Computed values

Q: What does DFT-PBE give for monoclinic MgMnSe2 in Cm?
A: The volume is 26.4 Å³/atom.

Q: What does DFT (r2SCAN) give for PtPdNi2Ge4 in Pm (remark: doubtful: the average over energy may be far from the value at the Fermi level itself, and can even change the other way)?
A: The density of states within about 0.2 eV of the Fermi level is 0.284 states/eV per atom.

Q: What does GFN1-xTB (tight binding) give for SiGe in Imm2 (-1% biaxial strain in the (001) plane)?
A: The lowest optical phonon at the zone centre (negative if imaginary) is 52.15 cm⁻¹.

Task: estimate the optB88-vdW result for monoclinic Ti6C5N in C2/m.
Answer: density of states within about 0.4 eV of the Fermi level 0.195 states/eV per atom

Q: What does DFT-PBE give for trigonal Ti4Mo2CN in P-3m1 (pressurized to 2 GPa)?
A: The lattice constant a is 2.927 Å, the lattice constant c is 14.26 Å, the density is 6.424 g/cm³, the mean distance to the nearest neighbour is 2.282 Å, the shortest distance from N to its first shell of neighbours is 2.075 Å and the longest distance from N to its first shell of neighbours is 2.075 Å.

Q: What does DFT-PBE give for monoclinic InGaScAlO6 in Cm (under uniaxial strain of +3% in the [010] direction)?
A: The volume is 12.0 Å³/atom.

Task: estimate the DFT (r2SCAN) result for cubic Nb2CN in Fd-3m.
Answer: density 7.950 g/cm³, mean distance to the nearest neighbour 2.203 Å and lattice constant a 8.912 Å

Task: estimate the GW (G0W0@PBE) result for cubic SrF2.
Answer: calculated band gap 9.92 eV

Q: What does DFT-PBE give for rhombohedral ordered In0.5Al1.5O3 in R3 (remark: without LO-TO splitting)?
A: The highest zone-center phonon is 685 cm-1.

Q: What does DFT-PBE give for HfZrTi2N4 in Pmmm (+1.6% biaxial strain in the (010) plane)?
A: The lattice constant a is 3.186 Å, the lattice constant b is 4.402 Å, the lattice constant c is 6.378 Å, the density is 7.824 g/cm³, the mean distance to the nearest neighbour is 2.202 Å and the shortest distance from N to its first shell of neighbours is 2.201 Å.

Q: What does DFT-PBEsol give for a sheet of In2TeSe (remark: without LO-TO splitting)?
A: The highest zone-center phonon is 213 cm-1.

Q: What does DFT-PBEsol give for a two-dimensional structure of MnBiSbS4 (remark: doubtful)?
A: The electron affinity is 4.65 eV.

Q: What does rev-vdW-DF2 give for tetragonal CdTeMoO6 in P-421m?
A: The electron effective mass is 1.56 m_e.

Q: What does DFT-PBEsol give for trigonal Cr2WAlN4 in P3m1 (remark: doubtful)?
A: The density is 8.873 g/cm³, the mean distance to the nearest neighbour is 2.035 Å, the lattice constant a is 2.783 Å, the lattice constant c is 20.69 Å and the mean distance from the Al site to its 6 nearest neighbours is 2.007 Å.

Task: estimate the DFT-PBEsol result for trigonal Hf2TiO6 in P-3m1.
Answer: density 9.084 g/cm³, mean distance to the nearest neighbour 2.105 Å, lattice constant a 3.528 Å, lattice constant c 8.496 Å and mean distance from the Ti site to its 8 nearest neighbours 2.100 Å

Q: What does PET-OMat-S (machine-learned potential) give for monoclinic ordered AlP0.5As0.25Sb0.25 in Cm?
A: The bulk modulus is 68 GPa.

Task: estimate the DFT-PBE result for Zn4SnGeSi2N8 in P1 (-3% uniaxial strain along [100]).
Answer: lattice constant a 5.075 Å, lattice constant b 5.513 Å, lattice constant c 6.552 Å, density 5.626 g/cm³, mean distance to the nearest neighbour 1.858 Å and shortest distance from Sn to its first shell of neighbours 2.026 Å

Q: What does PET-OMAD-S (machine-learned potential) give for tetragonal ZrOS in P4/nmm (-3% uniaxial strain along [110])?
A: The lowest optical phonon at the zone centre (negative if imaginary) is 160.6 cm⁻¹.

Q: What does DFT-PBE give for Ag3Cu3SnSb in Pmm2 (+2% biaxial strain in the (001) plane)?
A: The density of states within about 0.2 eV of the Fermi level is 0.222 states/eV per atom.

Task: estimate the DFT-PBEsol result for rhombohedral ordered In0.6Ga0.4Sb in R3m (-2% (0001) biaxial strain).
Answer: lattice constant a 4.409 Å, lattice constant c 55.81 Å, density 5.793 g/cm³, mean distance to the nearest neighbour 2.698 Å, shortest distance from Sb to its first shell of neighbours 2.644 Å and longest distance from Sb to its first shell of neighbours 2.815 Å

Task: estimate the PBE+D3(BJ) result for BiSe in P21/c.
Answer: shortest distance from Bi to another atom 2.762 Å

Q: What does DFT (r2SCAN) give for rock-salt KBr in Fm-3m (at 2 GPa)?
A: The electron effective mass is 0.37 m_e.
As measured, KBr (Fm-3m) at ambient pressure has an electron mass of 0.7 m_e (polaron mass, cyclotron resonance).

Task: estimate the DFT (LDA) result for monoclinic Cd2ZnCl6 in C2/m (-0.8% (010) biaxial strain).
Answer: electron effective mass 0.31 m_e

Task: estimate the revPBE+D3(BJ) result for monoclinic Ga5InP4As2 in Cm.
Answer: electron effective mass 0.09 m_e